DFT results

LAK on r2SCAN geometries predicts that an O atom (bonded to 1 In and 2 Zn; 1.89 Å from the defect) at an O vacancy holding two H (charge +2; as one H on metal and a hydroxyl; the missing O was bonded to 2 In, 1 Ga and 1 Zn; nearest metals In at 2.2 Å, Zn at 2.2 Å, In at 2.3 Å, Ga at 2.3 Å and In at 3.4 Å) in amorphous In-Ga-Zn-O (In:Ga:Zn = 5:1:3) (remark: such values missed their lab check; a learned potential made the glass) has a ¹⁷O C_Q of 4.24 MHz.
LAK on r2SCAN geometries gives an O atom (neighbours In at 2.10 Å (which has 5 O), In at 2.11 Å (6 O), In at 2.11 Å (5 O); 3.02 Å from the defect) at an O vacancy holding one H (charge -1; as H on metal; the missing O was bonded to 2 In and 1 Ga; nearest metals In at 1.9 Å, In at 2.1 Å, Ga at 2.4 Å, Ga at 3.3 Å and Ga at 3.4 Å) in amorphous In-Ga-Zn-O (In:Ga:Zn = 3:2:1) (remark: such values missed their lab check; a learned potential made the glass; it may ionize in a larger cell; metals trap two of the electrons, and in HSE06 such forms are almost never as stable as charge +1) a ¹⁷O C_Q of 5.41 MHz and an asymmetry parameter η of the electric field gradient tensor of 0.10.
LAK on r2SCAN geometries gives an O atom (bonded to 4 Zn at 1.96 to 2.04 Å) in amorphous In-Ga-Zn-O (In:Ga:Zn = 5:1:6) (defect-free, quenched sample 6) (remark: such values missed their lab check; a learned potential made the glass) a ¹⁷O C_Q of -2.33 MHz.
r2SCAN meta-GGA predicts that an O atom (bonded to 3 In and 1 Zn; to 2 In and 2 Zn without the defect; 3.67 Å from the defect) at interstitial H (charge -1; as a hydroxyl; nearest metals Zn at 2.4 Å, Zn at 2.5 Å, Zn at 2.5 Å, Zn at 2.5 Å and In at 3.1 Å) in indium zinc oxide (amorphous, 1 In per 2 Zn) (remark: such values missed their lab check; a learned potential made the glass; it may ionize in a larger cell; metals trap two of the electrons, and in HSE06 such forms are almost never as stable as charge +1; includes a lasting rearrangement of the glass) has a ¹⁷O C_Q of -1.71 MHz and an asymmetry parameter η of the electric field gradient tensor of 0.37.
r2SCAN meta-GGA predicts that an O atom (neighbours Ga at 1.81 Å (which has 4 O), Zn at 1.95 Å (5 O), Zn at 2.06 Å (4 O); 2.44 Å from the defect) at an O vacancy with one H 2.9 Å away (charge -1; as H on metal; the missing O was bonded to 3 Ga; the metals nearest to the vacant site are Ga at 1.6 Å, Ga at 1.6 Å, Ga at 2.1 Å, Ga at 3.4 Å and Ga at 3.4 Å) in amorphous Ga-Zn oxide (Ga:Zn = 5:1) (remark: such values missed their lab check; a learned potential made the glass; metals trap two of the electrons) has a ¹⁷O C_Q of 4.46 MHz and an asymmetry parameter η of the electric field gradient tensor of 0.66.
r2SCAN meta-GGA gives an O atom (bonded to 4 In; to 4 In and 1 Zn without the defect; 3.99 Å from the defect) at an O vacancy with one H 2.1 Å away (charge -1; as H on metal; the missing O was bonded to 1 Ga and 3 Zn; the metals nearest to the vacant site are Ga at 1.7 Å, Zn at 1.8 Å, Zn at 2.0 Å, Zn at 2.6 Å and Zn at 2.7 Å) in amorphous InGaZnO4 (cooled at 270 K/ps) (remark: such values missed their lab check; a learned potential made the glass; it may ionize in a larger cell; metals trap two of the electrons, and in HSE06 such forms are almost never as stable as charge +1; includes a lasting rearrangement of the glass) a ¹⁷O C_Q of 5.03 MHz and an asymmetry parameter η of the electric field gradient tensor of 0.18.
r2SCAN with semicore states gives an O atom (bonded to 1 Ga and 3 Zn at 1.82 to 2.12 Å) in amorphous Ga-Zn oxide (Ga:Zn = 1:5) (defect-free, quenched sample 5) (remark: such values missed their lab check; a learned potential made the glass) a ¹⁷O C_Q of -3.68 MHz.
LAK on r2SCAN geometries gives an O atom (bonded to 3 In; 3.75 Å from the defect) at two interstitial H from a split H2 (charge 0; as one H on metal and a hydroxyl; the metals nearest to either H are Zn at 1.6 Å, Zn at 1.7 Å, In at 2.6 Å, Zn at 2.6 Å and In at 2.6 Å) in amorphous In-Zn oxide (In:Zn = 2:1) (remark: such values missed their lab check; a learned potential made the glass) a ¹⁷O C_Q of 2.21 MHz.
HSE06 on r2SCAN geometries gives an O atom (bonded to 2 Ga and 1 Zn; 2.94 Å from the defect) at an O vacancy (charge 0; the missing O was bonded to 2 Ga and 2 Zn; nearest metals Ga at 1.5 Å, Zn at 1.6 Å, Zn at 2.3 Å, Ga at 2.7 Å and Ga at 3.5 Å) in amorphous In-Ga-Zn-O (In:Ga:Zn = 1:3:6) (remark: such values missed their lab check; a learned potential made the glass) a ¹⁷O C_Q of 5.93 MHz.
HSE06 on r2SCAN geometries gives an O atom (bonded to 3 In and 1 Zn; 3.32 Å from the defect) at interstitial H (charge -1; as a hydroxyl; nearest metals In at 2.6 Å, Zn at 2.6 Å, Zn at 2.6 Å, In at 2.7 Å and In at 2.8 Å) in amorphous In-Ga-Zn-O (In:Ga:Zn = 2:1:2) (remark: such values missed their lab check; a learned potential made the glass; it may ionize in a larger cell; metals trap two of the electrons, and in HSE06 such forms are almost never as stable as charge +1) a ¹⁷O C_Q of 1.80 MHz.
LAK on r2SCAN geometries gives an O atom (bonded to 3 Ga; to 2 Ga and 1 Zn without the defect; 2.90 Å from the defect) at an O vacancy holding one H (charge +1; as H on metal; the missing O was bonded to 3 Ga; nearest metals Ga at 1.6 Å, Ga at 2.2 Å, Ga at 2.7 Å, Zn at 3.2 Å and Ga at 3.5 Å) in gallium zinc oxide (amorphous, 2 Ga per 1 Zn) (remark: such values missed their lab check; a learned potential made the glass) a ¹⁷O C_Q of 4.84 MHz.
LAK on r2SCAN geometries gives an O atom (bonded to 2 In and 2 Zn; 3.57 Å from the defect) at an O vacancy (charge 0; the missing O was bonded to 1 In and 3 Zn; nearest metals In at 2.1 Å, Zn at 2.2 Å, Zn at 2.5 Å, Zn at 2.7 Å and Zn at 3.1 Å) in indium zinc oxide (amorphous, 1 In per 5 Zn) (remark: such values missed their lab check; a learned potential made the glass; it may ionize in a larger cell) a ¹⁷O C_Q of 2.42 MHz.
LAK on r2SCAN geometries predicts that an O atom (bonded to 2 In and 2 Ga; to 2 In and 1 Ga without the defect; 2.48 Å from the defect) at an O vacancy holding one H (charge -1; as H on metal; the missing O was bonded to 1 In and 3 Ga; nearest metals Ga at 1.7 Å, Ga at 1.9 Å, Ga at 2.2 Å, In at 2.5 Å and Ga at 3.4 Å) in indium gallium oxide (amorphous, 1 In per 2 Ga) (remark: such values missed their lab check; a learned potential made the glass; it may ionize in a larger cell; metals trap two of the electrons, and in HSE06 such forms are almost never as stable as charge +1) has a ¹⁷O C_Q of -2.68 MHz.
r2SCAN with semicore states predicts that an O atom (bonded to 2 Ga and 1 Zn at 1.84 to 1.96 Å) in amorphous In-Ga-Zn-O (In:Ga:Zn = 3:1:1) (defect-free, quenched sample 6) (remark: such values missed their lab check; a learned potential made the glass) has a ¹⁷O C_Q of 6.01 MHz.
r2SCAN meta-GGA gives an O atom (bonded to 2 In and 2 Zn; 3.13 Å from the defect) at an O vacancy (charge +2; the missing O was bonded to 1 Ga and 3 Zn; nearest metals Zn at 2.2 Å, Zn at 2.3 Å, Zn at 2.3 Å, Ga at 2.7 Å and Zn at 3.2 Å) in amorphous In-Ga-Zn-O (In:Ga:Zn = 1:1:2) (remark: such values missed their lab check; a learned potential made the glass) a ¹⁷O C_Q of 2.13 MHz and an asymmetry parameter η of the electric field gradient tensor of 0.81.
r2SCAN meta-GGA predicts that an O atom (neighbours In at 2.07 Å (which has 5 O), In at 2.23 Å (6 O), In at 2.27 Å (6 O), In at 2.39 Å (5 O); 2.26 Å from the defect) at an O vacancy (charge +2; the missing O was bonded to 3 In and 1 Ga; nearest metals In at 2.2 Å, In at 2.3 Å, Ga at 2.4 Å, In at 2.5 Å and In at 3.3 Å) in amorphous In-Ga-Zn-O (In:Ga:Zn = 2:1:1) (remark: such values missed their lab check; a learned potential made the glass) has a ¹⁷O C_Q of 2.48 MHz and an asymmetry parameter η of the electric field gradient tensor of 0.73.